{"compound": "one H2S molecule on free-standing monolayer h-BN with a triangular nine-atom hole (six B and three N) whose 9 rim atoms each carry one H", "system": "in its physisorption well", "method": "r2SCAN+rVV10", "shortest H(molecule)–B(sheet) distance [Å]": 2.78, "longest S-H bond length in the molecule [Å]": 1.347, "maximum displacement d_max of any atom in the sheet [Å]": 0.06, "net spin magnetic moment μ_s [μ_B]": 0.00}